{"compound": "Sr2CdAsP", "space_group": "#36", "method": "r2SCAN+rVV10", "n(Cd 4d) per atom summed over filled states": 10, "normalized first moment of the occupied Cd 4d projected density of states about the VBM [eV]": -8.66, "n(As 4s) per atom summed over filled states": 1.8, "normalized first moment of the occupied As 4s projected density of states about the VBM [eV]": -9.84, "n(As 4p) per atom summed over filled states": 4.8, "normalized first moment of the occupied As 4p projected density of states about the VBM [eV]": -1.53}
{"compound": "Sc3Ru5Si2", "space_group": "P4/mbm", "method": "r²SCAN", "n(Sc 3d) per atom summed over filled states": 1.8, "centroid of the occupied Sc 3d PDOS (EF = 0) [eV]": -1.82, "n(Ru 4d) per atom summed over filled states": 7.6, "centroid of the occupied Ru 4d PDOS (EF = 0) [eV]": -2.16, "n(Si 3p) per atom summed over filled states": 2.6, "centroid of the occupied Si 3p PDOS (EF = 0) [eV]": -4.17}
{"compound": "EuIr2Ge2", "space_group": "#139", "method": "r²SCAN", "n(Eu 5d) per atom summed over filled states": 1.8, "centroid of the occupied Eu 5d PDOS (EF = 0) [eV]": -3.88, "n(Eu 4f) per atom summed over filled states": 6.8, "centroid of the occupied Eu 4f PDOS (EF = 0) [eV]": -0.42, "n(Ir 5d) per atom summed over filled states": 8.1, "centroid of the occupied Ir 5d PDOS (EF = 0) [eV]": -3.31}
{"compound": "Y2Mo4Cu3C3", "space_group": "#15", "method": "r²SCAN", "n(Y 4d) per atom summed over filled states": 2.2, "centroid of the occupied Y 4d PDOS (EF = 0) [eV]": -2.78, "n(Mo 4d) per atom summed over filled states": 5.1, "centroid of the occupied Mo 4d PDOS (EF = 0) [eV]": -3.12, "n(Cu 3d) per atom summed over filled states": 9.7, "centroid of the occupied Cu 3d PDOS (EF = 0) [eV]": -2.95}
{"compound": "Bi2SnS4", "space_group": "#166", "method": "r2SCAN+rVV10", "n(S 3p) per atom summed over filled states": 4.6, "normalized first moment of the occupied S 3p projected density of states about the VBM [eV]": -2.80}
{"compound": "ZrFe6Ge4", "space_group": "#166", "method": "r²SCAN", "n(Ge 4p) per atom summed over filled states": 3.2, "centroid of the occupied Ge 4p PDOS (EF = 0) [eV]": -4.26}
{"compound": "TiCu6Be6", "space_group": "#71", "method": "r²SCAN", "n(Ti 3d) per atom summed over filled states": 2.8, "centroid of the occupied Ti 3d PDOS (EF = 0) [eV]": -1.83, "n(Cu 3d) per atom summed over filled states": 9.6, "centroid of the occupied Cu 3d PDOS (EF = 0) [eV]": -3.63}
{"compound": "C18H18Cl2N2O2", "space_group": "#2", "method": "r2SCAN+rVV10", "n(N 2p) per atom summed over filled states": 4.0, "normalized first moment of the occupied N 2p projected density of states about the VBM [eV]": -6.27, "n(Cl 3p) per atom summed over filled states": 5.1, "normalized first moment of the occupied Cl 3p projected density of states about the VBM [eV]": -4.08}
{"compound": "ScRu5Al4", "space_group": "#123", "method": "r²SCAN", "n(Sc 3d) per atom summed over filled states": 1.8, "centroid of the occupied Sc 3d PDOS (EF = 0) [eV]": -1.90, "n(Ru 4d) per atom summed over filled states": 7.6, "centroid of the occupied Ru 4d PDOS (EF = 0) [eV]": -2.00, "n(Al 3p) per atom summed over filled states": 2.0, "centroid of the occupied Al 3p PDOS (EF = 0) [eV]": -3.57}
{"compound": "Ge2ON2", "space_group": "#36", "method": "r²SCAN", "n(N 2p) per atom summed over filled states": 4.4, "normalized first moment of the occupied N 2p projected density of states about the VBM [eV]": -3.00}
{"compound": "FeHfSbO6", "space_group": "#102", "method": "r2SCAN+U", "n(Sb 5p) per atom summed over filled states": 1.0, "normalized first moment of the occupied Sb 5p projected density of states about the VBM [eV]": -4.84, "n(O 2p) per atom summed over filled states": 5.1, "normalized first moment of the occupied O 2p projected density of states about the VBM [eV]": -2.59}
{"compound": "LaIn2AlSe6", "space_group": "#15", "method": "r2SCAN+rVV10", "n(Al 3p) per atom summed over filled states": 1.7, "n(Se 4p) per atom summed over filled states": 4.6, "normalized first moment of the occupied Se 4p projected density of states about the VBM [eV]": -2.13}
{"compound": "Mg3Rh2PtIn3", "space_group": "#189", "method": "r²SCAN", "n(In 5p) per atom summed over filled states": 2.5, "centroid of the occupied In 5p PDOS (EF = 0) [eV]": -3.28}
{"compound": "Ni3Rh3Pt", "space_group": "#148", "method": "r²SCAN", "n(Ni 3d) per atom summed over filled states": 8.7, "centroid of the occupied Ni 3d PDOS (EF = 0) [eV]": -2.21, "n(Rh 4d) per atom summed over filled states": 8.2, "centroid of the occupied Rh 4d PDOS (EF = 0) [eV]": -2.99, "n(Pt 5d) per atom summed over filled states": 8.9, "centroid of the occupied Pt 5d PDOS (EF = 0) [eV]": -3.93}
{"compound": "AsP3", "space_group": "Pm", "method": "r2SCAN+rVV10", "n(As 4s) per atom summed over filled states": 1.7, "normalized first moment of the occupied As 4s projected density of states about the VBM [eV]": -10.71, "n(As 4p) per atom summed over filled states": 3.2, "normalized first moment of the occupied As 4p projected density of states about the VBM [eV]": -4.09, "n(P 3p) per atom summed over filled states": 3.3, "normalized first moment of the occupied P 3p projected density of states about the VBM [eV]": -4.15}
{"compound": "NbVW", "space_group": "#67", "method": "r²SCAN", "n(Nb 4d) per atom summed over filled states": 4.3, "centroid of the occupied Nb 4d PDOS (EF = 0) [eV]": -1.88, "n(V 3d) per atom summed over filled states": 3.9, "centroid of the occupied V 3d PDOS (EF = 0) [eV]": -1.36, "n(W 5d) per atom summed over filled states": 5.0, "centroid of the occupied W 5d PDOS (EF = 0) [eV]": -2.38}